Calculated properties

Si-Si bond cleavage in SiF3-SiH2SiH3 (a cluster model of silicon) by F⁻ in aqueous solution, associative pathway, 3 additional explicit waters, etchant concentration 1 mol/L / ωB97M-V/SMD//B3LYP-D4 (remark: this method missed its lab check) / free-energy difference at 25 °C (first intermediate, an adduct, minus separated reactants) -28.1 kJ mol⁻¹ / Gibbs free energy of TS2 (Si–O bond formation) relative to the separated reactants at 25 °C -7.3 kJ mol⁻¹ / ΔG of the second intermediate vs. separated reactants (adduct, 25 °C) -13.5 kJ mol⁻¹ / ΔG_TS3 relative to the separated reactants, Si-Si cleavage, 25 °C 40.5 kJ mol⁻¹ / G(Int3) − G(separated reactants) at 25 °C (Int3: bond cleaved, new group on the centre) 19.7 kJ mol⁻¹ / Gibbs free energy of the fourth transition state (2 H transfers) relative to the separated reactants at 25 °C 19.9 kJ mol⁻¹
monoclinic hafnium dioxide [P21/c], pair made of the Li interstitial and Sc at the Hf position, charge +1, spin 1/2, about C1 symmetry, nucleus: Sc with 7 O at 2.04 to 2.27 Å and 1 Li at 2.43 Å, part of the defect, 2.19 Å from the atom with the most spin / r2SCAN on HSE06 geometries (remark: not checked against measurements) / e²qQ/h of ⁴⁵Sc 8.56 MHz
the aqueous equilibrium [Cr(C2H3O2)(H2O)5]²⁺ + C2H3O2⁻ ⇌ [Cr(C2H3O2)2(H2O)4]⁺ + H2O, ligand, in any protonation state: acetate / ωB97M-V/C-PCM//B3LYP-D4 with no outer waters (remark: the same calculation in ωB97M-V/SMD missed its lab check) / log10 K_assoc at T = 25 °C 19.2
dissociation of SiH3N(C(CH3)(NCH3))(CH3)* into SiH2N(C(CH3)(NCH3))(CH3)* and H* on Co/Si-terminated CoSi2(110) / optB88-vdW//rev-vdW-DF2 (remark: the same calculation in rev-vdW-DF2 missed its lab check; it probably has a faster way to split) / transition-state energy relative to the adsorbed reactant 0.27 eV / transition-state level on the energy profile, with the gas-phase reactant as zero -0.82 eV
a-InGaZnO4 (cooling rate 3 K/ps), Ga atom (bonded to 5 O; 3.37 Å from the defect) at an O vacancy with one H 2.2 Å away (charge -1; as H on metal; the missing O was bonded to 1 In, 1 Ga and 2 Zn; the metals nearest to the vacant site are Ga at 1.7 Å, Zn at 1.8 Å, Zn at 2.3 Å, In at 2.4 Å and Zn at 2.9 Å) / DFT (r2SCAN) (remark: not checked against measurements; a learned potential made the glass; metals trap two of the electrons, and in HSE06 such forms are almost never as stable as charge +1; without the cell's charged background, about 0.2 eV higher per unit of positive charge; with the core hole its sign may differ) / Ga 1s BE shift (initial state only) vs. mean Ga BE of the defect-free film -0.15 eV / initial-state Ga 1s core-level binding energy shift relative to the same atom in the defect-free structure -0.22 eV
reaction Mo(PhMe)2* → Mo(cyclo[C(CH2)CHCHCHCHCH])(PhMe)* + H* on Mo(110) precovered with 9.1 O per nm², in-plane cell area 1.75 nm² / harmonic transition-state theory on rev-vdW-DF2 (remark: this method missed its lab check on clean surfaces' barriers; the barrier may be too high, as the path starts above the reactants' lowest state; the layer rearranges into a higher form than its reference, and a lower one may exist; any barrier to entering the layer is left out) / log10 of the reactive uptake coefficient at 300 °C, excluding site blocking by the layer -0.2
vapor-phase ligand metathesis of WOF4 with BCl3 giving WOClF3 and BCl2F / CCSD(T)//ωB97X-D3(BJ) (remark: not checked against measurements; its basis overbinds saddles with such heavy atoms, so the barrier is probably too low) / TS enthalpy at 298 K relative to separated reactants (singlet pathway, step 2 of 2) 14.6 kJ mol⁻¹
6-layer WS2 with AbA BcB CaC AbA CaC AbA stacking, anion positions in capital letters, lowest atomic plane first / rev-vdW-DF2 with spin-orbit coupling (remark: not checked against measurements) / valence-band maximum (VBM) at Γ vs. vacuum above the slab -5.381 eV / projected weight of the highest-energy valence band state on layer 1 from the bottom 1 % / projected weight of the highest-energy valence band state on layer 2 from the bottom 6 % / projected weight of the highest-energy valence band state on layer 3 from the bottom 24 % / projected weight of the highest-energy valence band state on layer 4 from the bottom 40 % / projected weight of the highest-energy valence band state on layer 5 from the bottom 24 %